Calculated properties

[DFT-PBEsol] RbCuO₂ (Cmcm, No. 63), (100) slab, film thickness 12.1 Å: CBM depth below vacuum = 3.27 eV